Simulation summary

| Compound | Symmetry | Case | Method | Remark | Total spin magnetic moment of the cell [μ_B] | Largest single-site spin moment (m_max) [μ_B] |
|---|---|---|---|---|---|---|
| Ga2Al3As5 | Cm | neutral vacant As site (site 1 of 5), 30-atom cell | r2SCAN | doubtful | 0.333 | 0.049 |
| Mo3VTe8 | Pmm2 | Sb atom occupying a Te lattice site (site 2 of 4), 1 in 16 | HSE06 | doubtful | 2.064 | 1.786 |
| CsCdZn3As3 | Pmm2 | neutral vacant As site (next to 2 Cd and 2 Zn), 32-atom cell | TM | doubtful: the moment doesn't fit the electron count, so bands are partly filled on this k-mesh | 0.647 | 0.074 |
| LiMnO2 | Fddd | Mg substituting for Li, 1 in 8 | PBEsol | doubtful | 0.333 | 3.439 |
| 3R-copper indium oxide | - | Si atom occupying an O lattice site, 1 in 26 | PBEsol | - | 2 | 0.256 |
| Pb3CdS2Se2 | R3m | As atom occupying a S lattice site (next to 3 Cd and 3 Pb), 1 in 8 | vdW-DF | doubtful: the moment doesn't fit the electron count, so bands are partly filled on this k-mesh | 0.851 | 0.232 |
| K6Fe2O5 | Cm | H atom occupying an O lattice site (site 2 of 3), 1 in 10 | r²SCAN+rVV10 | - | 1 | 3.337 |
| α-PbBiVO5 | - | neutral vacant Bi site, 32-atom cell | mTASK | - | 1 | 0.247 |